amorphous HfO2 film surface with an areal OH density of 6.7/nm², Hf(NO3)4 adsorbed on a full inhibitor layer of butanethiol (bound by BuSH + OH* → C4H9S* + H2O; 3.3 per nm²), less one molecule per cell,, 1.19 nm² cell, gas at 10 Pa; transition-state theory on ωB97M-V//r2SCAN+rVV10 (remark: not checked against measurements; one patch of a glass that a learned potential made; with estimated vibrations); log10(θ) at adsorption-desorption equilibrium for the intact molecule, 250 °C, reactions ignored 0.0